Relaxed structures from a DFT study of the reaction HCHO* → HCO* + H* on Mo(110) precovered with 10.7 O per nm²

They can include metastable forms and reference structures, such as a clean host or a free molecule. Learned potentials proposed many of the starting structures, and made any amorphous part.

A slab (Mo64O12), relaxed in rev-vdW-DF2 with the first 32 atoms held:
76
Lattice="10.9074 0 0 -3.6358 10.2836 0 0 0 22.5" pbc="T T F"
Mo 0 0 6
Mo 2.727 0 6
Mo 5.454 0 6
Mo 8.181 0 6
Mo -0.909 2.571 6
Mo 1.818 2.571 6
Mo 4.545 2.571 6
Mo 7.272 2.571 6
Mo -1.818 5.142 6
Mo 0.909 5.142 6
Mo 3.636 5.142 6
Mo 6.363 5.142 6
Mo -2.727 7.713 6
Mo 0 7.713 6
Mo 2.727 7.713 6
Mo 5.454 7.713 6
Mo 0.909 1.285 8.226
Mo 3.636 1.285 8.226
Mo 6.363 1.285 8.226
Mo 9.089 1.285 8.226
Mo 0 3.856 8.226
Mo 2.727 3.856 8.226
Mo 5.454 3.856 8.226
Mo 8.181 3.856 8.226
Mo -0.909 6.427 8.226
Mo 1.818 6.427 8.226
Mo 4.545 6.427 8.226
Mo 7.272 6.427 8.226
Mo -1.818 8.998 8.226
Mo 0.909 8.998 8.226
Mo 3.636 8.998 8.226
Mo 6.363 8.998 8.226
Mo 1.81 2.559 10.415
Mo 3.636 5.14 10.434
Mo 8.177 0.007 10.479
Mo 9.988 2.543 10.457
Mo 4.533 2.574 10.499
Mo 7.275 2.555 10.475
Mo -1.773 5.107 10.493
Mo 0.947 5.099 10.457
Mo 6.366 5.126 10.487
Mo -2.674 7.694 10.487
Mo 0.07 7.667 10.5
Mo 2.766 7.708 10.477
Mo 5.486 7.729 10.454
Mo -3.618 10.277 10.461
Mo -0.876 10.271 10.464
Mo 1.844 10.267 10.47
Mo 0.946 1.124 12.639
Mo 3.576 1.265 12.582
Mo 9.114 1.2 12.732
Mo 6.334 1.303 12.744
Mo -0.027 3.578 12.662
Mo 2.587 3.788 12.666
Mo 8.16 3.841 12.742
Mo 5.375 3.908 12.655
Mo -0.616 6.23 12.742
Mo 7.447 6.425 12.662
Mo 2.116 6.485 12.687
Mo 4.823 6.547 12.706
Mo -1.713 8.864 12.663
Mo 3.744 9.019 12.737
Mo 6.472 8.979 12.721
Mo 0.963 8.977 12.761
O 3.905 4.984 13.693
O 0.968 5.08 13.694
O 10.537 0.323 13.915
O 4.833 0.403 13.862
O 7.664 0.382 13.933
O 9.5 2.858 13.918
O 6.648 3.021 13.871
O 8.704 5.474 13.864
O -0.412 7.949 13.873
O 7.811 8.015 13.875
O 2.334 8.054 13.924
O 5.083 8.07 13.951
